crystal	symmetry	case	theory	remark	result	observed
Ge1 Si3	P-4m2	-	r2SCAN	-	mass density 3.148 g/cm^3; mean nearest-neighbour distance 2.369 Å; mean separation ⟨d⟩ between silicon and its 4 closest neighbors 2.372 Å; mean separation ⟨d⟩ between germanium and its 4 closest neighbors 2.394 Å	-
Se2 Ta1 Te2 W1	P3m1	neutral Ta self-interstitial, 24-atom supercell, referenced to the pure elements	rev-vdW-DF2	-	energy of formation 2.94 eV	-
Ge1 Li2 O3 (100) surface	Cmc21	14.4 Å thick layer	rigid-ion Morse (force field)	-	specific surface energy 0.73 J/m^2	-
Mo2 Nb1 (100) surface	Fmmm	6.4 Å thick layer	r2SCAN	doubtful: the cells may differ in a second way, such as a distortion that only some of them made, so their differences needn't come from the stated change	density of states N(E) averaged over approximately EF ± 0.2 eV 1.278 states/eV per atom	-
Al1 As1 In2 P2 (010) surface	Imm2	12.4 Å thick layer	r2SCAN	-	E_vac − E_VBM 5.42 eV	-
Bi1 Fe1 O2 S1	P4mm	neutral F in an interstitial position, 30-atom host supercell	HSE06	doubtful	calculated largest energy gap near the Fermi level 0.989 eV	-
Al3 Cu2	-	thin (010)-oriented layer, ≈9-Å-thick layer, film plane {331} in the underlying cubic frame, outermost Al exchanged for Sn	r2SCAN	-	density of states N(E) averaged over approximately EF ± 0.2 eV 0.374 states/eV per atom	-
theta-Al2O3 (001) surface	C2/m	5.5 Å thick layer	r2SCAN+D4	doubtful: it includes the strain energy of another functional's geometry	specific surface energy 1.34 J/m^2	Al2O3 (phase not stated): mean surface energy = 0.905 J/m² (face)
C1 Hf1 N2 Ti2	P-3m1	vanadium dopant on a Ti site, substitution level 1/8	LDA	-	substitution energy 1.32 eV	-
Bi1 Ge1 Sb1 Te4	R3m	neutral Sb-site vacancy, 28-atom host supercell	rev-vdW-DF2	-	average displacement of first-nearest-neighbor atoms away from the defect site -0.041 Å; maximum change in position of a host atom 0.404 Å	-
HfNb3Ti2C6	C2/m	-	PBEsol	-	formation energy -0.81 eV per atom	-
Ir3 Li1 (100) surface	Imm2	4.0 Å thick layer	PBEsol	-	WF 4.54 eV	-
Ga1 Te1	-	neutral Te-site vacancy in a sheet, 36-atom host supercell	PBE	-	vertical height h between the lowest and highest atoms 5.333 Å; average displacement of first-nearest-neighbor atoms away from the defect site -0.288 Å; maximum change in position of a host atom 0.355 Å	-
Ge1 Pt2 Si1 (001) surface	P21/c	11.0 Å thick layer	PET-OMAD-S (machine-learned potential)	-	specific surface energy 1.46 J/m^2	-
As1 Nb1 P1 Ta1	Imm2	neutral P-site vacancy, 36-atom supercell, referenced to the pure elements	PBEsol	-	energy of formation 4.74 eV	-
YSc4N5	C2/m	(100) surface, 4.7 Å film	PBE	-	WF 3.78 eV	-